First-principles data

C₄H₆ (space group C2/m, no. 12) by HSE06+D3(BJ) (remark: doubtful) -> hole mass (harmonic mean over directions) 1.304 m_e
N₃PZn₂ (space group Cmce, no. 64) by DFT-PBEsol -> hole mass (harmonic mean over directions) 1.152 m_e, median energy of the optical transitions 6.865 eV
As₂In₃KSe₂ (space group P-4m2, no. 115) by PBEsol+D3(BJ) (remark: doubtful: the gap is so narrow that the bands may be inverted) -> hole mass (harmonic mean over directions) 0.492 m_e
Al₂Mg₃Se₆ (space group R3, no. 146) by AK13 -> hole mass (harmonic mean over directions) 2.186 m_e
C₈H₆Cl₄ (space group P-1, no. 2), in the C₈H₆Br₄ lattice by EV93 (remark: doubtful) -> hole mass (harmonic mean over directions) 4.917 m_e
AlInN₃Sc (space group P3m1, no. 156), uniaxially strained by -1.2% along [0001] by DFT-PBEsol -> hole mass (harmonic mean over directions) 0.531 m_e, energy relative to the unstrained cell 0.770 meV/atom, uniaxial stress, positive in tension -1.444 GPa
zinc-blende cadmium selenide (space group F-43m, no. 216), (110) biaxial strain, ε = +2.4% by DFT-PBEsol (remark: doubtful: the gap is so narrow that the bands may be inverted) -> hole mass (harmonic mean over directions) 0.108 m_e [experiment: unstrained CdSe (P63mc): hole mass = 0.6 m_e]
Pb2LaTaO6 (space group C2/m) by DFT-PBEsol -> hole mass (harmonic mean over directions) 0.819 m_e
NaCaLuH6 (space group P-6), +0.8% biaxial strain in the (11-20) plane by DFT-HSE06 (remark: doubtful) -> hole mass (harmonic mean over directions) 1.252 m_e
sodium bismuth tungstate (space group C2/m, no. 12) by DFT-PBEsol (remark: doubtful) -> hole mass (harmonic mean over directions) 1.261 m_e
IGZO (space group R3m, no. 160), (11-20) biaxial strain, ε = +3% by r2SCAN+D4 -> hole mass (harmonic mean over directions) 1.170 m_e
MgGeTl2In2O8 (space group Cm) by DFT-r2SCAN (remark: doubtful) -> hole mass (harmonic mean over directions) 1.190 m_e
SnZn2F6 (space group P-62m) by SCAN (remark: doubtful) -> hole mass (harmonic mean over directions) 2.343 m_e
C10H2I2O2S2 (space group P21/c), at 4.5 GPa by optB88-vdW -> hole mass (harmonic mean over directions) 1.692 m_e
C₁₈H₂₄N₂O₄ (space group P-1, no. 2), at a pressure of 2 GPa by GLLB-SC (remark: doubtful) -> hole mass (harmonic mean over directions) 1.690 m_e
PtS₄Sn (space group P-4m2, no. 115) by LAK (remark: doubtful) -> hole mass (harmonic mean over directions) 1.062 m_e
SnPt3S8 (space group C2/m) by rev-vdW-DF2 -> hole mass (harmonic mean over directions) 0.722 m_e
AgLi₅O₄ (space group C2/m, no. 12) by DFT-r2SCAN (remark: doubtful) -> hole mass (harmonic mean over directions) 4.360 m_e
potassium niobate (space group Amm2, no. 38), at a pressure of 2.5 GPa by vdW-DF2 (remark: doubtful) -> hole mass (harmonic mean over directions) 1.681 m_e
AsBrTe (space group C2/m, no. 12) by LAK -> hole mass (harmonic mean over directions) 0.701 m_e
HfK₂Li₂Se₄ (space group C2/m, no. 12) by DFT-PBEsol (remark: doubtful) -> hole mass (harmonic mean over directions) 0.501 m_e
Cs₃SeTaTe₃ (space group R3m, no. 160) by DFT-r2SCAN -> hole mass (harmonic mean over directions) 1.192 m_e, elastic constant C11 14.42 GPa, elastic constant C12 8.53 GPa, elastic constant C13 8.16 GPa, elastic constant C33 21.11 GPa
calcium metavanadate (space group P-31m, no. 162) by DFT-PBEsol -> hole mass (harmonic mean over directions) 1.421 m_e
Ge3Cl2Br4 (space group P-3m1), +3.6% biaxial strain in the (0001) plane by DFT (LDA) -> hole mass (harmonic mean over directions) 1.300 m_e